First-principles data

formula; space group; system; method; remark; lowest principal value of the elastic dipole difference, saddle point minus orientation-averaged ground state (positive = expansive) [eV]; intermediate principal component of the activation elastic dipole, saddle point minus orientation-averaged ground state (positive if it expands the crystal) [eV]; ΔP_max, largest principal elastic dipole of the transition state after subtracting the orientation-averaged ground-state dipole (positive for dilatation of the crystal) [eV]
cubic BAs; F-43m; Cr migration by the interstitial mechanism, path: the lowest for long-range travel, charge +1; r2SCAN meta-GGA; not checked against measurements; -3.2; 8.2; 8.2
cubic yttrium(III) oxide; #206; vacancy-mediated iron diffusion on the yttrium sublattice, path: the lowest for long-range travel, charge -3; HSE06 hybrid DFT; "a rival form or path lies close; the supercell may bias an open shell's anisotropy; not checked against measurements"; -12.2; -4.0; 7.0
zinc-blende InP; F-43m; La migration by the interstitial mechanism, path: the lowest for long-range travel, charge +3; r2SCAN meta-GGA; "a rival form or path lies close; this method missed its lab check"; -5.0; -2.3; -0.4
zircon-type hafnium orthosilicate; -; S_i migration, path: the lowest for long-range travel along one line, charge +2; r2SCAN meta-GGA; not checked against measurements; -9.5; 6.5; 10.4
θ-aluminium oxide; -; Ga_i migration, path: the lowest for long-range travel along one line, charge +3; DFT (PBEsol); "a rival form or path lies close; not checked against measurements"; -5.1; -1.7; 4.9
CaF2 (calcium difluoride); #225; Zn_i migration, path: the lowest for long-range travel, charge +2; HSE06 hybrid DFT; "a rival form or path lies close; not checked against measurements"; 2.4; 7.7; 8.5
zircon (ZrSiO4); -; H_i migration, path: the lowest for long-range travel, charge -1; HSE06 hybrid DFT; not checked against measurements; -6.3; -1.2; 4.0
wurtzite ZnO; P63mc; Pt migration by the interstitial mechanism, path: the lowest for long-range travel within one plane, charge +1; HSE06 hybrid DFT; "a rival form or path lies close; the supercell may bias an open shell's anisotropy; not checked against measurements"; -3.7; -1.4; 1.6
Cu2O; Pn-3m; K migration by the interstitial mechanism, path: the lowest for long-range travel, charge +1; r2SCAN meta-GGA; "a rival form or path lies close; not checked against measurements"; -12.4; -12.1; -4.4
GaP (gallium(III) phosphide); -; S_i migration, path: the lowest for long-range travel, charge 0; DFT (PBEsol); not checked against measurements; -5.2; 4.2; 5.2